Simulation summary

Compound & Space group & Method & Result \\
\hline
GdAlF6 & R-3 & r2SCAN meta-GGA & density 4.19 g/cm³; energy above competing phases 61 meV/atom; cohesive energy 5.69 eV/atom \\
YFe2S2 & P-3m1 & r2SCAN meta-GGA & density 5.40 g/cm³; cohesive energy 4.80 eV/atom; states at Fermi level 0.656 per eV per atom \\
elpasolite Cs2KBiF6 & - & r2SCAN+rVV10 & density 4.85 g/cm³; energy above competing phases 6 meV/atom; cohesive energy 3.93 eV/atom \\
Sc$_{3}$Ni$_{2}$As$_{2}$ & R$\bar{3}$m, No. 166 & r2SCAN meta-GGA & density 5.28 g/cm³; cohesive energy 4.87 eV/atom; states at Fermi level 0.297 per eV per atom \\
MnVO$_{2}$F$_{4}$ & P1, No. 1 & r2SCAN+U & density 3.65 g/cm³ \\
Na$_{2}$SnN$_{2}$ & P$\bar{3}$m1, No. 164 & r2SCAN+rVV10 & density 3.94 g/cm³; energy above competing phases 217 meV/atom; cohesive energy 3.07 eV/atom; states at Fermi level 0.33 per eV per atom \\
Rb$_{2}$SnGeF$_{6}$ & Pm, No. 6 & rev-vdW-DF2 & density 3.73 g/cm³; energy above competing phases 17 meV/atom \\
BaMnPF & P4/nmm, No. 129 & r2SCAN meta-GGA & density 4.87 g/cm³; energy above competing phases -18 meV/atom; cohesive energy 4.63 eV/atom \\
MgIrBi & F$\bar{4}$3m, No. 216 & r2SCAN meta-GGA & density 10.81 g/cm³; energy above competing phases 79 meV/atom; cohesive energy 3.90 eV/atom; states at Fermi level 0.65 per eV per atom \\
Ni3SnP2 & Cmc21 & r2SCAN meta-GGA & density 7.18 g/cm³; energy above competing phases 30 meV/atom; cohesive energy 4.40 eV/atom; states at Fermi level 0.35 per eV per atom \\
MgPt$_{2}$O$_{4}$ & I4$_{1}$, No. 80 & r2SCAN meta-GGA & density 9.98 g/cm³; energy above competing phases 75 meV/atom; cohesive energy 4.73 eV/atom \\
Ta3W3Ge2 & R32 & r2SCAN meta-GGA & density 16.05 g/cm³; cohesive energy 7.05 eV/atom; states at Fermi level 0.32 per eV per atom \\
Pd$_{2}$SiS$_{4}$ & P4/nmm, No. 129 & r2SCAN+rVV10 & density 3.94 g/cm³; energy above competing phases 107 meV/atom; cohesive energy 4.20 eV/atom \\
MnF$_{2}$·2H$_{2}$O & Imm2, No. 44 & r2SCAN+rVV10 & density 2.87 g/cm³; energy above competing phases 19 meV/atom; cohesive energy 3.92 eV/atom \\
CsGa$_{2}$Cl$_{7}$ & C2, No. 5 & DFT (PBE) & density 1.89 g/cm³; energy above competing phases 4 meV/atom; cohesive energy 3.00 eV/atom \\
Ra$_{2}$ZnSi$_{2}$O$_{7}$ & P$\bar{4}$2$_{1}$m, No. 113 & r2SCAN meta-GGA & density 5.95 g/cm³; energy above competing phases 18 meV/atom; cohesive energy 5.73 eV/atom \\